- Zr5Bi4 (P6_3/mcm): optB88-vdW electronic density of states near the Fermi level (within about 0.4 eV) 0.688 states/eV per atom
- ordered Fe2CoSi0.25Ge0.75 (P-43m): AM05 electronic density of states near the Fermi level (within about 0.4 eV) 0.702 states/eV per atom, near-E_F spin polarization -7.16 %, largest atomic spin magnetic moment 2.688 μB
- ordered RuSi1.5Ge0.5 (Pn-3m), using the Co2Si3Ge cell parameters: r2SCAN electronic density of states near the Fermi level (within about 0.4 eV) 0.493 states/eV per atom
- MnIn12 (Im-3): vdW-DF-cx electronic density of states near the Fermi level (within about 0.4 eV) 0.520 states/eV per atom, near-E_F spin polarization -19.14 %, largest atomic spin magnetic moment 3.723 μB
- MoW5Ir4Ni2 (Cm): PBEsol electronic density of states near the Fermi level (within about 0.4 eV) 0.746 states/eV per atom
- K4NiO4 (C2/m), FM spin arrangement: rev-vdW-DF2 electronic density of states near the Fermi level (within about 0.4 eV) 0.665 states/eV per atom, near-E_F spin polarization -80.51 %, largest atomic spin magnetic moment 0.812 μB
- In2GaSb3 (C2/m), atomic ordering with C2/m symmetry: BEEF-vdW electronic density of states near the Fermi level (within about 0.4 eV) 0.584 states/eV per atom
- MnSn6 (Cmcm), at a pressure of 1 GPa: r2SCAN electronic density of states near the Fermi level (within about 0.4 eV) 0.525 states/eV per atom, near-E_F spin polarization -6.52 %, largest atomic spin magnetic moment 3.856 μB
- HfZr2TiTe8 (P2/m): TM electronic density of states near the Fermi level (within about 0.4 eV) 0.372 states/eV per atom
- Ru6In5Sn (Cmmm), under biaxial strain of -2% in the (001) plane: r2SCAN electronic density of states near the Fermi level (within about 0.4 eV) 0.876 states/eV per atom, ΔE vs. the undeformed cell 11.13 meV per atom, average in-plane stress (tensile positive) -5.443 GPa
- V6WPd (Cmmm): HSE06 electronic density of states near the Fermi level (within about 0.4 eV) 0.615 states/eV per atom
- Ta5S8 (C2/m), under biaxial strain of +2.4% in the (100) plane: r²SCAN+D3(BJ) electronic density of states near the Fermi level (within about 0.4 eV) 0.361 states/eV per atom, ΔE vs. the undeformed cell 16.29 meV per atom, average in-plane stress (tensile positive) 5.950 GPa